GaInO4Zn (space group P2/m), Al-O pair (Al_Ga–O_i), Ga and Zn ordered in rows, charge +2, C1 symmetry, local vibrational mode: the highest of 5 | r2SCAN | KE(defect O)/KE(mode): 0.59 | mode kinetic energy fraction on O at 1.44 Å from the defect's O: 0.28 | mode kinetic energy fraction on O at 1.48 Å from the defect's O: 0.11